Computed values

- AlH3(N(CH3)3) adsorbed on Al/Co-terminated CoAl(110) precovered with 3.3 CH2CHCH2 per nm², 0.91 nm² cell: rev-vdW-DF2 adsorption-induced work function change -1.53 eV, upper end of the adsorbate's harmonic vibrational spectrum 3067 cm-1
- Al₄Sb₃As (space group P4̄3m, #215), Al-site K, ordered phase of the alloy: r²SCAN+rVV10 with HSE06 band edges (remark: a further charge may be stable) highest thermodynamically stable charge state 1 e, q_min (lowest stable charge state) -2 e
- α-cristobalite SiO₂(101) slab bearing 4.9 single silanols (≡Si-OH) per square nanometer of surface, band of the B-O stretch of O bonded to B and Si (mixed with the symmetric B-O stretch of OH bonded to B; one mode per cell) at the reacting site before the step B-O-H* + Hf(NMe2)4 → B-O-Hf(NMe2)3* + HNMe2 (earlier: BCl3 binds at O-H and loses Cl as HCl, then H2O replaces the grafted group's Cl with OH, releasing HCl (twice)), cell area 1.6 nm²: r²SCAN+rVV10 (remark: such values missed their lab check in r2SCAN+rVV10) vibrational frequency in the harmonic approximation 1428 cm-1, harmonic vibrational frequency upon H-to-D isotopic substitution 1410 cm-1
- non-crystalline In-Zn oxide of metal composition In:Zn = 1:5, O atom (bonded to 2 In and 2 Zn; 2.47 Å from the defect) at an O vacancy holding two H (charge 0; as two H on metals; the missing O was bonded to 2 In and 2 Zn; nearest metals Zn at 1.9 Å, In at 2.2 Å, In at 2.5 Å, Zn at 2.7 Å and Zn at 3.6 Å): DFT-r2SCAN (remark: not checked against measurements; a learned potential made the glass; with the core hole its sign may differ) O 1s XPS binding energy shift (initial-state approximation) referenced to the mean of all O sites in the defect-free film -0.12 eV, initial-state ΔBE(O 1s) vs. the same atom without the defect 0.06 eV
- Al₂O₃ on (0001)-oriented GaN, Ga atom (bonded to 1 O at 1.89 Å and 3 N at 1.94 to 1.96 Å; 2.6 Å from the defect's centre; 0.9 Å into the GaN from the interface at the Ga face (0001) of GaN) at interstitial H (charge -1; 2.7 Å into the GaN from the interface at the Ga face (0001) of GaN) in a stack: HSE06 ΔSCF (remark: atoms' shifts narrowly missed their lab check; one small model of the interface; the glass has partly ordered) change in the same atom's Ga 2p binding energy on introducing the defect -0.40 eV
- β-Ga₂O₃ (space group C2/m, #12), defect pair of O-site F and Ga-site Fe, charge +1, spin 5/2, on the O site with 3 Ga at a mean 1.91 Å and the Ga site with 6 O at a mean 2.00 Å, about C1 symmetry, nucleus: F with 2 Ga at 1.92 to 2.20 Å and 1 Fe at 2.19 Å, part of the defect, 2.19 Å from the atom with the most spin: DFT-HSE06 ∫(ρ↑ − ρ↓) dV over the atom's Voronoi cell 0.038 electrons, s contribution to the site's PAW-sphere spin magnetisation 0.002 electrons, site-projected net spin of p character (PAW sphere) 0.027 electrons
- hydroxylated w-ZnO(0001) with a bridging OH coverage of 5.6 nm⁻², N atom (in C2H7InNO; bonded to 2 C and In, and to Zn of the surface) of the adsorbed product of the step O-In(NMe2)2* + H2O → O-In(NMe2)(OH)* + HNMe2 (earlier: In(NMe2)3 monomer binds at O-H and loses NMe2 as HNMe2), at a coverage of 0.92/nm²: HSE06 ΔSCF on r²SCAN+rVV10 geometries (remark: its lab check passed, but had no case like this; the slab has an unscreened polarization field; the slab's own field lowers the top's lines by roughly 0.2 eV against the substrate's; the product may have lower forms) N 1s BE (vs. E_vac of the adsorbate-free surface, one-point calibration to experiment) 401.65 eV
- non-crystalline In-Ga oxide of metal composition In:Ga = 2:1, In atom (bonded to 6 O; 3.53 Å from the defect) at an O vacancy with one H 2.6 Å away (charge -1; as H on metal; the missing O was bonded to 2 In and 1 Ga; the metals nearest to the vacant site are In at 1.4 Å, In at 1.9 Å, Ga at 2.2 Å, In at 3.4 Å and In at 3.4 Å): DFT-r2SCAN (remark: not checked against measurements; a learned potential made the glass; metals trap two of the electrons, and in HSE06 such forms are almost never as stable as charge +1; without the cell's charged background, about 0.2 eV higher per unit of positive charge; with the core hole its sign may differ) In 1s XPS binding energy shift (initial-state approximation) referenced to the mean of all In sites in the defect-free film -0.28 eV, initial-state ΔBE(In 1s) vs. the same atom without the defect 0.05 eV
- monoclinic HfO2 (space group P21/c), La on Hf's site next to interstitial Cu, charge -1, spin 1/2, about C1 symmetry, nucleus: O with 4 Hf at 2.08 to 2.32 Å and 1 Cu at 2.23 Å, 2.23 Å from the atom with the most spin: DD-PBE0 on HSE06 geometries (remark: this charge is never the stable one) a_iso(¹⁷O) -58.6 MHz, anisotropic ¹⁷O hyperfine coupling constant b (A∥ = a + 2b) -11.4 MHz, e²qQ/h for ¹⁷O 1.42 MHz, ∫(ρ↑ − ρ↓) dV over the atom's Voronoi cell 0.082 electrons
- O vacancy with added H and F near the a-SiO₂/a-InGaZnO₄ interface, 1.2 Å deep in a-InGaZnO₄, measured from interface 2: DFT-r2SCAN (remark: one site in one model; this method missed its lab check) O–H interatomic distance, q = +2 0.971 Å, ωe of the O-H stretch, charge state +2 3649 cm-1, anharmonic O-H stretch wavenumber, charge state +2 3463 cm-1, harmonic O-D stretching-mode wavenumber in the +2 charge state 2656 cm-1, anharmonic O–D stretching-mode wavenumber (q = +2) 2557 cm-1
- monoclinic ZrO₂, O-site Se, O site with 4 Zr ligands, mean bond length 2.21 Å, net spin moment 0 μB when the charge is +4 and 1 μB when it is +3, metastable geometry at charge +3: HISS (remark: it has rearranged away from the named sites; one charge is never the lowest (negative U); the carrier changes its orbital on the way; from an extrapolated curve; such barriers missed their lab check, and real ones can be far lower) classical barrier to electron trapping by the defect in charge state +4, from configuration-coordinate curves 0.07 eV
- rock salt-type AlN:Ga,Gd (12.5% Ga, 12.5% Gd, relative to all cations), relaxed lattice parameters and positions (zero stress), one Al₃₆Ga₆Gd₆N₄₈ SQS, no configurational averaging: r²SCAN+rVV10 average QTAIM atomic charge of Al 2.52 e, average QTAIM atomic charge of Gd 1.90 e, average QTAIM atomic charge of Ga 1.70 e, average QTAIM atomic charge of N -2.34 e
- hafnium nitride (HfN) (space group Fm3̄m, #225), vacancy-mediated Sc diffusion, substituting for Hf, as a complex with a vacant Hf site: optB86b-vdW on r²SCAN geometries (remark: the same calculation in r2SCAN missed its lab check) activation energy of diffusion at a fixed vacancy concentration 4.70 eV
- wurtzite GaN, defect pair of Ga-site Al and Ga-site Be, charge 0, spin 1/2, about Cs symmetry, nucleus: Al with 4 N at 1.88 to 1.90 Å, part of the defect, 1.89 Å from the atom with the most spin: DFT-HSE06 (remark: the isotropic part lacks core polarization) aluminum-27 A-tensor principal value closest to zero -25.7 MHz, principal ²⁷Al hyperfine coupling of second-largest magnitude -28.7 MHz, largest-magnitude principal value of the ²⁷Al hyperfine tensor -29.5 MHz
- CH₃C(CH₃)CH₃(ads) on Si-terminated t-WSi₂(112) with preadsorbed Si (14.5 nm⁻²), surface cell area 1.24 nm²: r²SCAN+rVV10//rev-vdW-DF2 (remark: the same calculation in rev-vdW-DF2 missed its lab check on clean surfaces; the surface itself rearranges; the layer rearranges into a lower form than its reference; an adsorbed state may be short-lived; the search may have missed a lower arrangement of the layer) formation energy ΔEf with respect to gaseous CH₄ and H₂ 1.25 eV, adsorption energy difference from the bare surface (positive if weaker) -0.17 eV
- the reaction H2O2* → 2 OH* on Ir(111) precovered with 2.5 Me-amd per nm², 1.61 nm² cell, Me-amd: N,N'-dimethylacetamidinate: r²SCAN+rVV10//rev-vdW-DF2 (remark: the same calculation in rev-vdW-DF2 missed its lab check on clean surfaces' barriers; any barrier to entering the layer is left out) Ea,app (from the gas-phase reactant) -0.80 eV
- ring-opening of surface-bound cyclo[CCCHCHCH] into CHCHCCCH* on the cobalt/silicon-terminated (110) facet of CoSi₂: rev-vdW-DF2 (remark: not checked against measurements; the surface itself rearranges) reaction energy at infinite separation of the adsorbed species 0.64 eV
- reaction Rh(acac)(cod)* → Rh(acac)* + cod* on Rh(211) precovered with 7.9 O per nm², 1.78 nm² cell, acac: acetylacetonate, cod: 1,5-cyclooctadiene: RPBE//rev-vdW-DF2 (remark: the surface itself rearranges; the clean surface was searched harder than the layer; DFT didn't follow the whole path; it binds differently on the clean surface) transition-state energy relative to that on the clean surface, both referenced to the gas phase 1.69 eV
- O impurity in the Σ5 (001) twist GB of fcc Al, preferred interstitial site, areal solute density 1/0.80 nm⁻²: DFT-r2SCAN (remark: this method missed its lab check) segregation energy with respect to the interstitial solute in bulk Al (negative if bound) -0.19 eV
- clean (0001) surface of cobalt, In atom (in C2H6In; bonded to 2 C, and to 2 Co of the surface) of the adsorbed product of the step InMe3 → InMe2* + Me*, at a coverage of 1.19/nm²: PBEsol ΔSCF on r²SCAN+rVV10 geometries (remark: its lab check passed, but had no case like this; its calibration, in a metal, may not carry over; the product may have lower forms) binding energy of the In 3d5/2 photoemission line (zero at the Fermi level, calibrated using one measured line) 443.60 eV
- amorphous HfO₂ on an amorphous In₂O₃ substrate, In atom (bonded to 5 O at 2.06 to 2.19 Å; 3.3 Å from the defect's centre; 1.3 Å into the amorphous In2O3 from the interface) at an O vacancy with 2 La in place of 2 Hf beside it (charge 0; 1.6 Å into the amorphous HfO2 from the interface) in a stack: HSE06 ΔSCF (remark: atoms' shifts narrowly missed their lab check; one small model of the interface; includes a wider rearrangement of the stack) change in the same atom's In 3d binding energy on introducing the defect 0.30 eV
- second intermediate in the aqueous cleavage of the Si-H bond of SiH2(CH3)-H (a cluster model of hydrogen-rich SiC or SiCO) by OH⁻, 3 further explicit waters, etchant at 1 mol/L, associative path; at this point: with the bond broken and a new group on the center: B3LYP-D4/C-PCM r(Si–H_leaving) 3.496 Å, new Si–O bond length 1.652 Å, ∠(new bond, bond to LG) 38 degrees
- amorphous In-Zn oxide (In:Zn = 1:3), O atom (bonded to 2 In and 2 Zn; 3.33 Å from the defect) at an O vacancy with one H 3.7 Å away (charge -1; as H on metal; the missing O was bonded to 4 Zn; the metals nearest to the vacant site are Zn at 1.3 Å, Zn at 1.7 Å, Zn at 1.7 Å, Zn at 2.8 Å and In at 3.3 Å): LAK on r²SCAN geometries (remark: such values missed their lab check; a learned potential made the glass; it may ionize in a larger cell; metals trap two of the electrons, and in HSE06 such forms are almost never as stable as charge +1; includes a lasting rearrangement of the glass) NQCC C_Q for ¹⁷O 1.87 MHz
- the first transition state in the aqueous cleavage of the Si-O bond of Si(OSiH3)F2-OSiH3 (a cluster model of SiO2) by H3PO4, 1 further explicit water, etchant at 1 mol/L, associative path; at this point: Si-O forms: ωB97M-V/SMD//B3LYP-D4 Si-O Wiberg bond order (bond to the leaving group) 0.72, intrinsic atomic orbital partial charge on the central silicon atom 2.00 e, intrinsic atomic orbital (IAO) charge of the departing oxygen -1.02 e, Si-O Wiberg bond order (forming bond) 0.22
- solution reaction NH₃ + Hf(OH)₃(OHf(OH)₃) → Hf(OH)₃(NH₂) + Hf(OH)₄ (solvent: water), undissociated species, c = 1 mol/L, pure H2O as implicit solvent only: LC-ωPBE-D3(BJ)/SMD//B3LYP-D4 (remark: checked against only a few measurements) Gibbs free energy change for the reaction at 25 °C 76.0 kJ mol⁻¹
- amorphous Ga-Zn oxide (Ga:Zn = 2:1), Zn atom (bonded to 4 O at 1.93 to 1.99 Å), defect-free, quenched sample 8: DFT-r2SCAN (remark: such values missed their lab check; a learned potential made the glass; the sign means little, as η is near 1) electric quadrupole interaction constant C_Q(⁶⁷Zn) -11.0 MHz, asymmetry ηQ of the quadrupole coupling tensor 0.95
- amorphous In-Ga-Zn-O (In:Ga:Zn = 5:1:6), In atom (bonded to 5 O; 3.31 Å from the defect) at an O vacancy holding two H (charge 0; as two H on metals; the missing O was bonded to 1 In and 2 Zn; nearest metals Zn at 1.9 Å, In at 2.1 Å, Zn at 2.1 Å, Zn at 2.8 Å and Zn at 3.0 Å): LAK on r²SCAN geometries (remark: such values missed their lab check, which had only other elements; a learned potential made the glass; includes a lasting rearrangement of the glass) QCC C_Q for In-115 101 MHz
- non-polar orthorhombic (Pbcn) HfO2 with Ca on 3.12% of the cation sites and Nb on 6.25% of the cation sites, stress-free, one quasi-random Hf29Nb2CaO64 cell: DFT-r2SCAN (remark: not checked against measurements) shortest lattice parameter of the pseudocubic cell 4.906 Å, length of the middle pseudocubic axis 5.222 Å, largest pseudocubic lattice parameter 5.747 Å
- O-substituted wurtzite AlN (anion-site fraction 6.25%) with compensating cation vacancies (cation-site fraction 2.08%), (0001) film at +2% biaxial strain, Al47N45O3 cell, lowest unconstrained path found for polarization reversal in 48 formula units: HSE06 on r²SCAN+rVV10 geometries (remark: not checked against measurements) polarization switching barrier 72.5 meV per formula unit
- Ti atom inserted into amorphous Si₄O₅N₂, average of the lowest-energy sites of the cells: DD-PBE0 on r²SCAN geometries (remark: not checked against measurements; a learned potential made the glass; charge or spin leaves the guest in some cells; an electronic state is unsure) (2+/3+) CTL above the VBM 1.80 eV, (+/2+) CTL above the VBM 3.33 eV
- thermal ALD of Ti5Si3 on Si/Ti-terminated Ti5Si3(0001) from TiCl4, then SiCl4, then H2, doses: 10 Pa for 2 s then 100 Pa for 10 s then 100 Pa for 10 s, with 5 s purges: a mean-field microkinetic model on r²SCAN+rVV10//rev-vdW-DF2 (worse than guessing on published processes) (remark: this model missed its lab check; some by-products' volatility is assumed; no growth of Ti5Si3, with solid TiCl3 favoured; that may be false, as this functional puts deposition too far uphill) net Si GPC at 100 °C 0.00 atoms/nm², net Ti GPC at 100 °C 0.00 atoms/nm²
- shorted parallel-plate capacitor made of (0001)-oriented WZ AlN and (111)-oriented, titanium-terminated TiN electrodes, 8 cation planes thick, rock-salt TiN strained to fit the film, abrupt single-domain model, with 2/3 N added for each outermost cation at its top interface, polarized away from the top interface, planes counted from the interface that the polarization points away from: r²SCAN+rVV10 (remark: not checked against measurements; an electrode reconstructed) layer-projected DOS at the Fermi energy, cation layer 7 0.0020 per eV per cation, layer-projected DOS at the Fermi energy, cation layer 8 0.0058 per eV per cation